Computed values

180° domain boundary on (31-40) in wurtzite AgI, IDB*, kink density 1 per 3.5 cells, wall displacement via kink migration
functional: GGA-PBEsol
remark: not checked against measurements
polarization jump across the domain wall: 44.3 μC cm⁻²